Formula	Symmetry	Case	Theory	Remark	Result
HgZnGeS4	I-4	(001) surface plane	r2SCAN+rVV10	about 1.3 eV more on a face of like energy	semilocal ionization energy 6.23 eV; depth of the conduction band minimum below the vacuum level in semilocal DFT 4.30 eV
Ba2La2Cu5Au	P-3m1	-	DFT (r2SCAN)	-	calculated band-gap energy 0.00 eV
Ti3Co4Be7Si	Fm-3m	(311) surface plane, NSP calculation	DFT (r2SCAN)	-	E_surf 2.70 J/m²
BaWS4	I41/acd	-	r2SCAN+rVV10	-	K0 23 GPa
KSn2I4Br	Cmcm	-	r2SCANh	-	cell volume per atom 46.3 Å^3/atom
K5As4	P21/c	-	DFT-PBEsol	-	K0 13 GPa
CsZr2As3	R-3m	-	DFT (r2SCAN)	-	density 5.70 g cm⁻³; E_hull (compound itself excluded from the hull) 190 meV atom⁻¹; cohesive energy 4.34 eV per atom; DOS(EF) 0.17 per eV per atom
Li3Ta8Ir8Ga3Sn5	R3m	-	DFT (r2SCAN)	-	density 13.48 g cm⁻³; E_hull (compound itself excluded from the hull) 16 meV atom⁻¹; cohesive energy 6.18 eV per atom